Simulation summary

[harmonic transition-state theory on RPBE//rev-vdW-DF2] the reaction Si2H6* → 2 SiH3* on Mo(110) precovered with 10.7 O per nm², 1.12 nm² cell (remark: the layer rearranges into a higher form than its reference, and a lower one may exist; an adsorbed state may be short-lived; the layer has a lower arrangement that the search missed): log10 of the reverse rate constant in s⁻¹ at 300 °C, per site at unit coverages = -7.7
[harmonic transition-state theory on r²SCAN+rVV10//rev-vdW-DF2] reaction Ru(acac)* + O* → Ru* + CH3C(O)2CHC(CH3)O* on Ru(10-11), acac: acetylacetonate (remark: the same calculation in rev-vdW-DF2 missed its lab check on barriers; the saddle is only one stage's, and another may be higher; the barrier may be too low, as DFT didn't follow the whole path; DFT didn't follow the whole path; the saddle is mainly another motion than the bond's breaking): log10 of the reverse rate constant in s⁻¹ at 300 °C, per site at unit coverages = 2.0
[harmonic transition-state theory on RPBE//rev-vdW-DF2] elementary step Mo(NH2)Cl* → Mo(NH)Cl* + H* on β-Mo2N(001) (Mo/N termination): log10 of the reverse rate constant in s⁻¹ at 300 °C, per site at unit coverages = 1.7
[harmonic transition-state theory on optB88-vdW//rev-vdW-DF2] decomposition of surface-bound SiI2CH3 to surface-bound CH3 and SiI2 on silicon-terminated tetragonal MoSi2(112) (remark: the same calculation in rev-vdW-DF2 missed its lab check on barriers; a pose with a barely broken bond is lower; only an estimate, as no saddle converged): log10 of the reverse rate constant in s⁻¹ at 300 °C, per site at unit coverages = 1.4
[harmonic transition-state theory on r²SCAN+rVV10//rev-vdW-DF2] the reaction Al(CH3CH(CH2)CH3)(acac)* → Al(CH3CH(CH2)CH3)* + acac* on Al/Co-terminated CoAl(110), acac: acetylacetonate (remark: the same calculation in rev-vdW-DF2 missed its lab check on barriers; the saddle has no imaginary mode on a rigid slab; DFT didn't follow the whole path; the slab's lower magnetic state isn't used): log10 of the reverse rate constant in s⁻¹ at 300 °C, per site at unit coverages = 9.0
[harmonic transition-state theory on RPBE//rev-vdW-DF2] reaction Al(iPr-amd)(CH3)2* → Al(CH3)2* + iPr-amd* on Al-terminated θ-CuAl2(001), iPr-amd: N,N'-diisopropylacetamidinate: log10 of the reverse rate constant in s⁻¹ at 300 °C, per site at unit coverages = 4.0, reactive sticking coefficient at 300 °C (log10) = -20.7
[harmonic transition-state theory on RPBE//rev-vdW-DF2] reaction Ti(N(CH3)2)4* → Ti(N(CH3)2)3* + N(CH3)2* on Si-terminated C54-TiSi2(111): log10 of the reverse rate constant in s⁻¹ at 300 °C, per site at unit coverages = 8.0, reactive sticking coefficient at 300 °C (log10) = -16.2